Calculated properties

formula & space group & system & method & remark & hole mass (harmonic mean over directions) [m_e] \\
\hline
SnSi4Ge5 & I-4m2 & +3% biaxial strain in the (001) plane, other dimensions held & GFN1-xTB (tight binding) & doubtful: the gap is so narrow that the bands may be inverted & 0.113 \\